Simulation summary

We ran GGA-PBEsol on TcGe2 in I4/mmm and found that its net magnetic moment μ is 0.00 Bohr magnetons per atom. We ran AMSET without the carriers' screening of phonons (r²SCAN's bands fitted to HSE06's, with spin-orbit coupling) on rock-salt scandium nitride in Fm-3m, no. 225 and found that its POP share of the total electron scattering rate at 900 K (pure crystal) is 98 %, its ratio of the maximum n-type power factor along the best axis to the worst-axis power factor at the same carrier concentration (AMSET, 900 K) is 1.0, its AMSET power factor at 900 K and optimal electron doping along the most favourable axis is 24.6 μW/(cm K²), its electron conductivity σn at 900 K (10¹⁹ electrons/cm³, AMSET) is 71 S/cm and its μe (n = 10¹⁹ cm⁻³, 900 K, AMSET) is 44 cm²/(V s).